Calculated properties

* NbMoSSe₃ (P3m1): DFT-LDA theoretical electronic band gap 0.0 eV